First-principles data

[DFT-r2SCAN] Sc5As2Se2 (#64), substitutional yttrium on the scandium site (Y_Sc) (next to 4 As and 2 Se), 1 in 20: unit cell dimension a = 13.56 Å, b lattice parameter = 7.256 Å, c-axis length = 7.260 Å, doped-site bond distance d_avg, averaged over the 6 nearest neighbours = 2.814 Å, relative variation of the volume per atom = 1.354 %
[DFT-HSE06] Hg2Cd4S3Te3 (#8): unit cell dimension a = 22.88 Å, b lattice parameter = 4.408 Å, c-axis length = 7.205 Å, mass density = 6.079 g/cm3, ⟨dNN⟩ = 2.619 Å, angle between the a and c axes of the conventional cell = 90.03 deg
[DFT-PBEsol] K2SrSnCl6 (R3), Ba substituting for K (site 2 of 2), 1 in 6: unit cell dimension a = 7.718 Å, c-axis length = 18.64 Å, doped-site bond distance d_avg, averaged over the 6 nearest neighbours = 3.046 Å, relative variation of the volume per atom = 1.329 %
[DFT-r2SCAN] Zn2Cd5S7 (#8): unit cell dimension a = 13.40 Å, b lattice parameter = 4.032 Å, c-axis length = 12.28 Å